When the etch step (*N)Si(OH)3 + H2O(g) → *NH + Si(OH)4(g) (H2O breaking the last Si-N back bond; once the site has reacted with 2 H2O) on amorphous Si3N4 with 4.3 NH2 and 4.3 NH per nm² (at the Si that starts bonded to O at 1.63, O at 1.64, O at 1.64 and N at 1.71 Å, whose 1.71 Å bond breaks, 1.16 nm² cell) is calculated with rev-vdW-DF2//r2SCAN+rVV10 (remark: r2SCAN+rVV10 missed its lab check on barriers; its edge-sharing tetrahedra may be unusually reactive; one patch of a glass that a learned potential made; one site of one small amorphous model; the surface is metastable, as it has a lower form), the forward barrier from the adsorbed state is 1.53 eV, the TS energy relative to isolated reactants is 0.94 eV and the reverse barrier from the adsorbed products is 0.99 eV.

When the reaction O-Ta(NMe2)4* + O3 → O-Ta(NMe2)3(NMeCH2-OOOH)* (oxidant's insertion; following O-H* + Ta(NMe2)5 → O-Ta(NMe2)4* + HNMe2; the grafted Ta is bonded to one O of the surface) on α-cristobalite SiO₂(101) with 4.9 Q3 silanols (single Si-OH) per nm² (surface supercell of 1.63 nm²) is calculated with r2SCAN+rVV10 (remark: not checked against measurements; a higher saddle may lie on the way; a spin crossing wasn't calculated; an electron probably moves on adsorption; one determinant describes ozone poorly; the surface has already gained unpaired spins), the Ea (relative to the adsorbed state) is 0.62 eV.

When the reaction C3H7* → H* + C3H6(g) (β-hydride elimination; the group's β H atom goes to the Ge atom that bore the alkyl) at the two atoms of one dimer (Ge-C3H7 and Ge-H) on otherwise H-covered Ge(001) with a (2×1) reconstruction (surface supercell of 2.56 nm²) is calculated with RPBE//r2SCAN+rVV10 (remark: not checked against measurements), the energy barrier is 3.02 eV and the reverse barrier from the adsorbed products is 1.91 eV.